Crystal & Symmetry & Theory & Result \\
\hline
KSrBi & Pnma & r2SCAN+rVV10 & a-axis hole mass m_h,a 1.3 m0; hole effective mass along b 3.7 m0; hole effective mass along the c axis 4.3 m0 \\
Cs2NpNb3O12 & R-3m & r²SCAN & hole effective mass in the ab plane 2.9 m0; hole effective mass along the c axis 2.8 m0 \\
Na2ScF5 & Cmcm & r²SCAN & hole effective mass along the c axis 5.0 m0; hole effective mass along b 7.5 m0 \\
RaPbSe2 & Pmm2 & r2SCAN+rVV10 & hole effective mass along b 0.26 m0; a-axis hole mass m_h,a 0.90 m0; hole effective mass along the c axis 1.2 m0 \\